When Sc3PtCu2 in P-3m1, no. 164 is calculated with r2SCAN meta-GGA, the V/N is 17 Å3/atom. We ran r2SCAN meta-GGA on FeIrZn in Imm2, no. 44 and found that its ε″ (interband, 3 eV) is 16 and its ε″ (interband, 5 eV) is 7.6. We ran r2SCAN meta-GGA on Sr2MgPd4Ga3 in P-4m2, no. 115 and found that its G is 20.0 GPa, its Young's modulus (Y) is 55.5 GPa, its ν is 0.38, its crystallographic density D_x is 6.81 g cm⁻³, its K is 79.6 GPa and its universal anisotropy index (5G_V/G_R + K_V/K_R − 6) is 1.2. When La4Zn2S in C2/m is calculated with r2SCAN meta-GGA, the 3p orbital population per S atom (occupied states) is 4.4 and the band center ε_3p − E_F of occupied S states is -4.44 eV.